Simulation summary

Within r²SCAN, a (211)-oriented surface of Mg7O32Sc16V [P-43m] (remark: may be polar) is found to have a surface energy per unit area of 1.63 J/m^2.
Sb2Se2Te [R3m] was studied in a fit to the RPA's screening (on r²SCAN's bands), where its inverse screening radius equals 1.18 Å⁻¹.
ordered Ga0.5Al0.5P [P-4m2] was studied in a search for surface states (r²SCAN) (remark: may differ on a face or cut of like energy), where its theoretical in-gap extent of unoccupied surface states below the bulk CBM equals 0.46 eV, its theoretical extension of filled surface states into the gap from the valence band edge equals 0.00 eV and its theoretical combined extension of occupied and unoccupied surface states into the gap equals 0.46 eV.
MnO5V2 [Cmcm] was studied in r²SCAN+U+rVV10, where its formation energy per atom equals -2.36 eV atom⁻¹.
Within derived from HSE06, and from the study of self-trapping (r²SCAN, with the carrier's self-interaction removed), with any spin-orbit correction, sillenite Bi12O20Si is found to have a theoretical separation of the self-trapped hole level from the CBM (any SOC correction included in the gap) of 2.44 eV.
Within r²SCAN, Cr in dilute solid solution in ordered Ta2.5Nb0.5C2 [C2/m] is found to have a Cr solution enthalpy of 0.74 eV, a solution energy of Cr referenced to its chemical potential at saturation of 0.74 eV and a Cr solute misfit volume ΔV of -3.1 Å^3.
Within r²SCAN, the (001) surface of ScCu3 [I4/mmm] is found to have a surface energy per unit area of 1.65 J/m^2.
O8Rb2W [P2_1/c] was studied in HSE06, where its theoretical Eg^dir equals 4.25 eV.
Within r²SCAN, a (11-21)-oriented surface of Al9CaNi [P6_3/mmc] (without spin polarization) is found to have a surface energy per unit area of 1.04 J/m^2.
Within r²SCAN, a (11-1)-oriented surface of Co4MnS8 [C2/m] is found to have a surface energy per unit area of 0.51 J/m^2.
A neutral copper-site vacancy (VCu) in Cu2GeS2Te [Imm2] was studied in r²SCAN, where its net moment change per monovacancy (ΔM_vac) equals 0.00 μB.
TaRuB [Pmma] was studied in r²SCAN, where its bulk modulus B0 equals 308 GPa.
Ge8Ni3Rh [Pm-3m] was studied in r²SCAN, where its cell volume per atom equals 15.7 Å³/atom.
ordered Mg0.8Cd0.2Te [I-4] was studied in the study of doping limits (r²SCAN, against HSE06's band edges), where its p-type Fermi-level pinning energy above the valence-band maximum equals 0.20 eV, its n-type pinning energy below the CBM equals 0.19 eV and its minimum of the electron and hole doping limits equals 0.19 eV.
Tl3AsO4 [P63] was studied in r²SCAN, where its shear modulus μ equals 9 GPa and its Young's modulus equals 21 GPa.
As3GeSi2 [C2/m] was studied in r²SCAN+D4, where its layer exfoliation energy equals 15.1 meV/Å^2 and its exfoliation energy without dispersion correction equals 3.65 meV/Å^2.
Within r²SCANh, Sr2CrWO6 [C2/m] (remark: the magnetic order is undecided) is found to have a maximum local magnetic moment of 2.24 μB, a saturation magnetisation μ_0M_s of 0.20 T and an energy gain of the FM state over the most stable alternative spin configuration of 47 meV per magnetic atom.
TcZr3 [Immm] was studied in r²SCAN, where its bulk modulus B0 equals 116 GPa.
Within r²SCAN, Ca2FeIrO6 [P2_1/c] is found to have a formation energy per atom of -2.09 eV atom⁻¹.
Within r²SCAN, the (111) surface of La3AuO [Pnma] is found to have a surface energy per unit area of 0.96 J/m^2.
Within r²SCAN+rVV10, InS4Sn2 [P2_1/m] is found to have a density of 5.03 g/cm³, a formation energy with respect to competing phases of 60 meV/atom, a crystal binding energy relative to isolated atoms of 3.65 eV atom⁻¹ and an electronic density of states at the Fermi level N(EF) of 0.12 per eV per atom.
BCFe2Lu [Cmcm] was studied in r²SCAN, where its density equals 9.06 g/cm³, its formation energy with respect to competing phases equals 68 meV/atom, its crystal binding energy relative to isolated atoms equals 5.82 eV atom⁻¹ and its electronic density of states at the Fermi level N(EF) equals 0.30 per eV per atom.
Within r²SCAN+rVV10, AsSbSr3 [P2_1/c] is found to have a theoretical energy band gap of 0.93 eV.
Ca2Mn2Ni15 [R-3m] was studied in r²SCAN, where its cell volume per atom equals 12.7 Å³/atom.
As measured, Cl6Pb4S (Pb4SeBr6 type, Imm2) has an optical gap of 2.5 eV (reflection spectra). Within HSE06, Cl6Pb4S [Cm] is found to have a theoretical Eg^dir of 3.14 eV.
Al2BaO8Ti2 [C2/c] was studied in r²SCAN, where its self-trapping energy EST for electrons equals 1.19 eV and its energy of the self-trapped electron level below the conduction band edge equals 2.53 eV.
Ag2Ba2Sn [Immm] was studied in r²SCAN, where its formation energy per atom equals -0.49 eV atom⁻¹.
Within r²SCAN, against HSE06's band edges, the carbon interstitial (C_i) in La4O12Ti3 [R-3] is found to have a donor depth below Ec of 1.03 eV and a distance of the deepest charge transition level from the closer band edge of 1.52 eV.
Mn3Al2Ge [Cmmm] was studied in r²SCAN, where its r.m.s. velocity on the Fermi surface equals 4.20 10⁵ m/s, its plasma frequency for light polarized along a equals 3.72 eV, its plasma frequency ωp along b equals 3.14 eV and its c-axis plasma energy ħω_p equals 4.15 eV.
FePt5Ga2 [Cmmm] was studied in r²SCAN, where its maximum local magnetic moment equals 3.35 μB, its saturation magnetisation μ_0M_s equals 0.00 T, its unsigned degree of spin polarisation at EF equals 0.00 % and its energy gain of the FM state over the most stable alternative spin configuration equals -7 meV per magnetic atom.
Within r²SCAN+rVV10, ZnAlSbTe [Pmm2] is found to have a cell volume per atom of 28.8 Å³/atom.
Within r²SCAN, CoTa3 [Pm-3n] is found to have a magnetization M of 0.00 μB/atom.